Task: estimate the ωB97M-V/SMD//B3LYP-D4 result for Si–Ge bond oxidation in Si(GeH3)(OH)2-GeH3 (SiGe cluster model) by aqueous H2SO5 (3 further explicit waters, etchant at 1 mol/L, its parts already together, one-step oxidation) (remark: this method missed its lab check; a structure keeps a stray imaginary mode; ωB97M-V's barriers for Ge and SiGe are far above those from measured etch rates).
Answer: gas-phase electronic contribution to ΔG‡ at 25 °C 20.7 kJ mol⁻¹, ΔΔG‡_solv (continuum model, 25 °C) 23.1 kJ mol⁻¹, ZPE correction to the activation free energy at 25 °C -1.2 kJ mol⁻¹, thermal enthalpy contribution to ΔG‡ at 25 °C 0.4 kJ mol⁻¹ and −TΔS contribution to ΔG‡ at 25 °C 54.6 kJ mol⁻¹